{"compound": "SiTa3", "space_group": "I4/mmm", "experiment": "SiTa3 (P42/n): formation enthalpy -154 kJ/mol (298 K)", "method": "vdW-DF-cx", "formation energy from the elements [eV per atom]": -0.1}
{"compound": "CaN6", "space_group": "P21/m", "experiment": "CaN6 (Fddd): formation enthalpy 14.6 kJ/mol", "method": "PET-OMat-S (machine-learned potential)", "formation energy from the elements [eV per atom]": -0.2}
{"compound": "InAl3Bi4", "space_group": "Cm", "method": "DFT (PBEsol)", "formation energy from the elements [eV per atom]": 0.1}
{"compound": "AlO6Sr2Ti", "space_group": "Fm-3m", "method": "OFR2", "formation energy from the elements [eV per atom]": -3.0}